Within r2SCAN+rVV10, the reaction Si(OH)(OtBu)3 → C12H27O4Si* + H* (by O-H scission, and then H2O leaves to the gas; Si(OH)(OtBu)3 = tris(tert-butoxy)(hydroxy)silane) at a full inhibitor layer of (dimethylamino)trimethylsilane (bound by SiMe3(NMe2) + H* → SiC3H9* + C2H7N; 2.8 per nm²) on amorphous SiO2 with 4.1 OH/nm² (1.45 nm² supercell) (remark: not checked against measurements; a higher saddle may lie on the way; an unconfirmed saddle; one patch of a glass that a learned potential made; the slab has a lower form) is found to have a ΔE_TS (vs. separated reactants) of 2.12 eV, an E_a from the adsorbed state of 2.86 eV and a change in transition-state energy on inhibition, inhibited minus uninhibited, most favourable site on each surface of 2.39 eV.

Within r2SCAN+rVV10, the reaction [C5H4N]* + Ru(PhEt)(Et-chd) → [C5H4N]Ru(PhEt)* + Et-chd (Ru(PhEt)(Et-chd) = (1-ethyl-1,4-cyclohexadiene)(ethylbenzene)ruthenium) at a full inhibitor layer of pyridine (bound by pyridine → C5H4N* + ½ H2; 4.7 per nm²) on bare Cu(111) slab (1.48 nm² supercell) (remark: not checked against measurements; a surface atom is drawn up, over an unknown barrier; from a constrained structure, not a true saddle) is found to have a ΔE_TS (vs. separated reactants) of 3.15 eV and an E_a from the adsorbed state of 3.86 eV.